Simulation summary

Within r²SCAN, glassy Mg–Ti–Zr–B (40 at.% Mg, 21 at.% Ti, 18 at.% Zr and 21 at.% B) (remark: a learned potential made the glass; the alloy has partly unmixed; this method failed its lab check) is found to have a combined electronic and vibrational thermal conductivity at 600 K of 8.14 W m-1 K-1.
amorphous W76Al24 was studied in r²SCAN (remark: a learned potential made the glass; some cells are partly ordered; this method failed its lab check), where its combined electronic and vibrational thermal conductivity at 600 K equals 9.29 W m-1 K-1.
amorphous Zr52.5Cu17.9Ni14.6Al10Ti5 was studied in r²SCAN (remark: a learned potential made the glass; this method failed its lab check), where its combined electronic and vibrational thermal conductivity at 600 K equals 9.10 W m-1 K-1.
Within r²SCAN, W–Ta–Si–B glass (50 at.% W, 5 at.% Ta, 8 at.% Si and 37 at.% B) (remark: a learned potential made the glass; this method failed its lab check) is found to have a combined electronic and vibrational thermal conductivity at 100 K of 1.77 W m-1 K-1, a combined electronic and vibrational thermal conductivity at 150 K of 2.51 W m-1 K-1, a combined electronic and vibrational thermal conductivity at 200 K of 3.23 W m-1 K-1, a combined electronic and vibrational thermal conductivity at 250 K of 3.94 W m-1 K-1, a combined electronic and vibrational thermal conductivity at 400 K of 6.02 W m-1 K-1 and a combined electronic and vibrational thermal conductivity at 500 K of 7.40 W m-1 K-1.
Within r²SCAN, amorphous Ti55La27Nb18 (remark: a learned potential made the glass; the alloy has partly unmixed; this method failed its lab check) is found to have a combined electronic and vibrational thermal conductivity at 100 K of 1.93 W m-1 K-1, a combined electronic and vibrational thermal conductivity at 150 K of 2.78 W m-1 K-1, a combined electronic and vibrational thermal conductivity at 200 K of 3.60 W m-1 K-1, a combined electronic and vibrational thermal conductivity at 250 K of 4.41 W m-1 K-1, a combined electronic and vibrational thermal conductivity at 400 K of 6.88 W m-1 K-1 and a combined electronic and vibrational thermal conductivity at 500 K of 8.56 W m-1 K-1.
Within r²SCAN, glassy Zr–Ta–B (60 at.% Zr, 14 at.% Ta and 26 at.% B) (remark: a learned potential made the glass; this method failed its lab check) is found to have a combined electronic and vibrational thermal conductivity at 100 K of 1.76 W m-1 K-1, a combined electronic and vibrational thermal conductivity at 150 K of 2.49 W m-1 K-1, a combined electronic and vibrational thermal conductivity at 200 K of 3.19 W m-1 K-1, a combined electronic and vibrational thermal conductivity at 250 K of 3.88 W m-1 K-1, a combined electronic and vibrational thermal conductivity at 400 K of 5.94 W m-1 K-1 and a combined electronic and vibrational thermal conductivity at 500 K of 7.34 W m-1 K-1.
glassy Ni–Au–B–P (44 at.% Ni, 31 at.% Au, 18 at.% B and 7 at.% P) was studied in r²SCAN (remark: a learned potential made the glass; this method failed its lab check), where its combined electronic and vibrational thermal conductivity at 100 K equals 2.06 W m-1 K-1, its combined electronic and vibrational thermal conductivity at 150 K equals 2.98 W m-1 K-1, its combined electronic and vibrational thermal conductivity at 200 K equals 3.87 W m-1 K-1, its combined electronic and vibrational thermal conductivity at 250 K equals 4.77 W m-1 K-1, its combined electronic and vibrational thermal conductivity at 400 K equals 7.54 W m-1 K-1 and its combined electronic and vibrational thermal conductivity at 500 K equals 9.43 W m-1 K-1.
glassy CaZr (atomic ratio Ca:Zr = 70:30) was studied in r²SCAN (remark: a learned potential made the glass; the alloy has partly unmixed; this method failed its lab check), where its combined electronic and vibrational thermal conductivity at 100 K equals 2.44 W m-1 K-1, its combined electronic and vibrational thermal conductivity at 150 K equals 3.51 W m-1 K-1, its combined electronic and vibrational thermal conductivity at 200 K equals 4.55 W m-1 K-1, its combined electronic and vibrational thermal conductivity at 250 K equals 5.57 W m-1 K-1, its combined electronic and vibrational thermal conductivity at 400 K equals 8.56 W m-1 K-1 and its combined electronic and vibrational thermal conductivity at 500 K equals 10.5 W m-1 K-1.